compound  case  theory  remark  log10 of an upper bound on the rate constant in s⁻¹ (300 °C, in 100 Pa of N2)
gas-phase reaction PtF6 → PtF5 + F  -  a collision-limit estimate on r2SCAN-D4//PBE0-D3(BJ) with Lindemann falloff  not checked against measurements; spin-orbit coupling is treated only roughly  -6.4
gas-phase reaction Sc(MeCp)3 → Sc(MeCp)2 + MeCp  -  a collision-limit estimate on PBE0-D3(BJ) with Lindemann falloff  not checked against measurements  -4.7
gas-phase reaction AlBr2Cl → AlBr2 + Cl  -  a collision-limit estimate on r2SCAN-D4//PBE0-D3(BJ) with Lindemann falloff  not checked against measurements  -28.4
gas-phase reaction SiH3N(C(CH3)(NCH(CH3)2))(CH(CH3)2) → HiPr-amd + SiH2  HiPr-amd: N,N'-diisopropylacetamidine  transition-state theory on r2SCAN-D4//PBE0-D3(BJ) with Lindemann falloff  the same calculation in ωB97M-V missed its lab check on main-group rates; the saddle lies below the separated products  -6.8
gas-phase reaction AlCpCl2 → AlCl2 + Cp  -  a collision-limit estimate on ωB97M(2)//PBE0-D3(BJ) with Lindemann falloff  not checked against measurements  -11.9
the gas-phase reaction dmbd → CH3C(CH2)C(CH2)CH2 + H  dmbd: 2,3-dimethylbutadiene  a collision-limit estimate on ωB97M(2)//PBE0-D3(BJ) with Lindemann falloff  not checked against measurements  -17.3
the gas-phase reaction Al(CH3CH(CH3)O)I2 → Al(CH3CH(CH3)O)I + I  -  a collision-limit estimate on PBE0-D3(BJ) with Lindemann falloff  not checked against measurements  -12.7
gas-phase reaction Al(EtCp)(CH3)2 → Al(cyclo[C(CH2)CHCHCHCH])(CH3)2 + CH3  -  a collision-limit estimate on PBE0-D3(BJ) with Lindemann falloff  not checked against measurements  -8.9
the gas-phase reaction Ir(CH2CHCHCH2)Cp → IrCp + CH2CHCHCH2  -  a collision-limit estimate on ωB97M-V//PBE0-D3(BJ) with Lindemann falloff  not checked against measurements; the products need a change of spin  -20.2
the gas-phase reaction WOF4 → WF4 + O  -  a collision-limit estimate on PBE0-D3(BJ) with Lindemann falloff  not checked against measurements; the products need a change of spin  -44.8
gas-phase reaction CH3CH2CH3 → C2H5 + CH3  -  a collision-limit estimate on PBE0-D3(BJ) with Lindemann falloff  not checked against measurements  -13.5
gas-phase reaction MoOCl4 → MoCl4 + O  -  a collision-limit estimate on CCSD(T)//PBE0-D3(BJ) with Lindemann falloff  not checked against measurements  -24.0
gas-phase reaction AlH2I → AlHI + H  -  a collision-limit estimate on r2SCAN-D4//PBE0-D3(BJ) with Lindemann falloff  not checked against measurements  -17.5
the gas-phase reaction Ir(EtCp)(chd) → Ir(cyclo[C(CH2)CHCHCHCH])(chd) + CH3  chd: 1,3-cyclohexadiene  a collision-limit estimate on PBE0-D3(BJ) with Lindemann falloff  not checked against measurements  -10.7
gas-phase reaction HfBr3 → HfBr2 + Br  -  a collision-limit estimate on PBE0-D3(BJ) with Lindemann falloff  not checked against measurements  -25.8
gas-phase reaction Cu(Me-amd) → Cu + Me-amd  Me-amd: N,N'-dimethylacetamidinate  a collision-limit estimate on r2SCAN-D4//PBE0-D3(BJ) with Lindemann falloff  not checked against measurements  -6.2
gas-phase reaction MoH2(EtCp)2 → MoH2(EtCp) + EtCp  -  a collision-limit estimate on PBE0-D3(BJ) with Lindemann falloff  not checked against measurements; a ground state's spin is unsure; the products need a change of spin  -19.8
gas-phase reaction Co(iPr-amd)2 → Co(iPr-amd) + iPr-amd  iPr-amd: N,N'-diisopropylacetamidinate  a collision-limit estimate on r2SCAN-D4//PBE0-D3(BJ) with Lindemann falloff  not checked against measurements  -15.6
gas-phase reaction Al(CH3CH(CH2)CH3)2(hfac) → Al(CH3CH(CH2)CH3)(hfac) + CH3CH(CH2)CH3  hfac: hexafluoroacetylacetonate  a collision-limit estimate on r2SCAN-D4//PBE0-D3(BJ) with Lindemann falloff  not checked against measurements  1.6
gas-phase reaction Mo(PhEt)2 → Mo(cyclo[C(CH2)CHCHCHCHCH])(PhEt) + CH3  PhEt: ethylbenzene  a collision-limit estimate on r2SCAN-D4//PBE0-D3(BJ) with Lindemann falloff  not checked against measurements  -5.9
gas-phase reaction Rh(CH2CHCHCH2)Cp → Rh(CH2CHCHCH2) + Cp  -  a collision-limit estimate on PBE0-D3(BJ) with Lindemann falloff  not checked against measurements  -17.7
the gas-phase reaction CH3CHNCH3 → CH3CHN + CH3  -  a collision-limit estimate on ωB97M-V//PBE0-D3(BJ) with Lindemann falloff  not checked against measurements  -9.6
gas-phase reaction AlH2(dmap) → AlH2(CH3NCH2CH(CH3)O) + CH3  dmap: 1-dimethylamino-2-propoxide  a collision-limit estimate on PBE0-D3(BJ) with Lindemann falloff  not checked against measurements  -8.4
gas-phase reaction SiH3N(C(CH3)(NCH3))(CH3) → SiH3NC(CH3)(NCH3) + CH3  -  a collision-limit estimate on PBE0-D3(BJ) with Lindemann falloff  not checked against measurements; a species has a lower, rearranged form  -11.4
gas-phase reaction CH3I → CH3 + I  -  a collision-limit estimate on PBE0-D3(BJ) with Lindemann falloff  not checked against measurements  -9.1
the gas-phase reaction chd → cyclo[CH2CHCHCHCHCH] + H  chd: 1,3-cyclohexadiene  a collision-limit estimate on ωB97M(2)//PBE0-D3(BJ) with Lindemann falloff  not checked against measurements  -12.3
gas-phase reaction Al(CH3CH(CH2)CH3)2(N(CH3)2) → Al(CH3CH(CH2)CH3)(N(CH3)2) + CH3CH(CH2)CH3  -  a collision-limit estimate on r2SCAN-D4//PBE0-D3(BJ) with Lindemann falloff  not checked against measurements  -6.8
gas-phase reaction HiPr-amd → CH3CH(CH3)NHC(CH3)N + CH3CHCH3  HiPr-amd: N,N'-diisopropylacetamidine  a collision-limit estimate on r2SCAN-D4//PBE0-D3(BJ) with Lindemann falloff  not checked against measurements  -5.3
gas-phase reaction Pt(CH2CHCH2)2 → PtH(CH2CHCH2) + CH2CCH2  -  transition-state theory on ωB97M-V//PBE0-D3(BJ) with Lindemann falloff  this method missed its lab check on main-group rates; the saddle lies below the separated products; a bond opens before this saddle, over an unknown barrier  -4.4
gas-phase reaction MoO2Br → MoO2 + Br  -  a collision-limit estimate on PBE0-D3(BJ) with Lindemann falloff  not checked against measurements  -21.4
gas-phase reaction Al(N(CH3)2)2(CH3) → Al(N(CH3)2)(CH3) + N(CH3)2  -  a collision-limit estimate on ωB97M(2)//PBE0-D3(BJ) with Lindemann falloff  not checked against measurements  -15.7
gas-phase reaction Ru(EtCp)(dmpd) → Ru(cyclo[C(CH2)CHCHCHCH])(dmpd) + CH3  dmpd: 2,4-dimethylpentadienyl  a collision-limit estimate on PBE0-D3(BJ) with Lindemann falloff  not checked against measurements  -10.5